Within HSE06 on r2SCAN geometries, a Ga atom (bonded to 4 O; 3.49 Å from the defect) at an O vacancy (charge +2; the missing O was bonded to 2 Ga and 1 Zn; nearest metals Ga at 2.7 Å, Ga at 3.2 Å, Ga at 3.3 Å, Zn at 3.4 Å and Ga at 3.5 Å) in amorphous Ga-Zn oxide (Ga:Zn = 1:1) (remark: such values missed their lab check; a learned potential made the glass; includes a lasting rearrangement of the glass) is found to have a ⁷¹Ga quadrupole coupling constant (C_Q) of 12.9 MHz. Within HSE06 on r2SCAN geometries, a Ga atom (bonded to 4 O; to 5 O without the defect; 3.80 Å from the defect) at an O vacancy holding one H (charge +1; as H on metal; the missing O was bonded to 1 In and 2 Ga; nearest metals Ga at 1.8 Å, In at 2.3 Å, Ga at 3.0 Å, Ga at 3.6 Å and Ga at 3.7 Å) in a-InGaO (In:Ga = 1:5) (remark: such values missed their lab check; a learned potential made the glass; includes a lasting rearrangement of the glass) is found to have a ⁷¹Ga quadrupole coupling constant (C_Q) of -15.7 MHz. A Ga atom (bonded to 5 O; 3.90 Å from the defect) at an O vacancy holding one H (charge -1; as H on metal; the missing O was bonded to 3 Ga; nearest metals Ga at 1.6 Å, Ga at 1.9 Å, Ga at 2.1 Å, Ga at 3.2 Å and Ga at 3.4 Å) in amorphous Ga2O3 was studied in LAK on r2SCAN geometries (remark: such values missed their lab check; a learned potential made the glass; metals trap two of the electrons), where its ⁷¹Ga quadrupole coupling constant (C_Q) equals 14.0 MHz. A Ga atom (bonded to 5 O; 3.22 Å from the defect) at an O vacancy holding one H (charge +1; as H on metal; the missing O was bonded to 2 Ga and 1 Zn; nearest metals Ga at 1.7 Å, Zn at 2.0 Å, Ga at 2.5 Å, Ga at 2.8 Å and Ga at 3.2 Å) in a-GaZnO (Ga:Zn = 5:1) was studied in LAK on r2SCAN geometries (remark: such values missed their lab check; a learned potential made the glass), where its ⁷¹Ga quadrupole coupling constant (C_Q) equals 10.1 MHz. A Ga atom (bonded to 5 O; 3.90 Å from the defect) at an O vacancy (charge 0; the missing O was bonded to 2 In and 1 Ga; nearest metals Ga at 1.6 Å, In at 1.7 Å, In at 2.7 Å, In at 2.9 Å and Ga at 3.4 Å) in amorphous In-Ga oxide (In:Ga = 1:2) was studied in r2SCAN meta-GGA (remark: such values missed their lab check; a learned potential made the glass), where its ⁷¹Ga quadrupole coupling constant (C_Q) equals 19.2 MHz and its η (EFG) equals 0.29.